Calculated properties

When RhPt2 intermetallic (P-3m1, trigonal) ((0001) biaxial strain, ε∥ = +2.25%, ε⊥ = 0) is calculated with DFT (PBEsol), the calculated energy gap is 0.0 eV.

When W2TiSi3 (Cm) is calculated with DFT (r2SCAN), the calculated energy gap is 0.0 eV.